First-principles data

Formula & System & Theory & Remark & Result \\
\hline
bilayer of α-In2Se3-type In2S3 (fourfold side down) in AbBcA CbBaC stacking & sites lettered from the bottom, anions in capitals & r2SCAN+rVV10 & not checked against measurements; rough, as the gap is nearly or fully closed; a layer's own planes slip at some shifts, so it may keep its form only by symmetry & energy relative to AbBcA BaAcB stacking 0.79 meV per unit cell; out-of-plane potential difference (top minus bottom, in vacuum) -3168.8 mV; Δn_e transferred from the lower to the upper layer -2.13 ×10¹² cm⁻² \\
bilayer of α-In2Se3 (fourfold side down) in AbBcA AcCbA stacking & sites lettered from the bottom, anions in capitals & optB86b-vdW & not checked against measurements; rough, as the gap is nearly or fully closed; a layer's own planes slip at some shifts, so it may keep its form only by symmetry; sensitive to the choice of valence shells & energy relative to AbBcA BaAcB stacking 104.27 meV per unit cell; perpendicular distance between facing atomic planes of neighbouring layers 3.779 Å \\